First-principles data

formula, symmetry, functional, mixing enthalpy with respect to C2/m Sb2SSeTe and C2/m Bi2SSeTe [meV/atom]
Bi3SbS2Se2Te2, No. 8, rev-vdW-DF2, -2.374